DFT results

When LaAlPAs (space group No. 8) is calculated with HSE, the average nearest-neighbor distance at the 4-coordinate La site is 2.969 Å.
When LaScAu2O6 (space group No. 10) is calculated with r²SCAN, the average nearest-neighbor distance at the 4-coordinate La site is 2.287 Å.